Computed values

Formula	Case	Functional	¹⁴N Fermi contact hyperfine constant [MHz]	Dipolar hyperfine coupling T of ¹⁴N (A∥ = A_iso + 2T) [MHz]	e²Qq/h (¹⁴N) [MHz]	∫(ρ↑ − ρ↓) dV over the atom's Voronoi cell [electrons]
2H-AlN	platinum atom occupying an aluminum lattice site, charge -1, spin 1, about Cs symmetry, nucleus: N with 3 Al at 1.84 to 1.85 Å and 1 Pt at 2.17 Å, 2.17 Å from the atom with the most spin	PBEsol on HSE06 geometries	9.39	4.18	2.43	0.193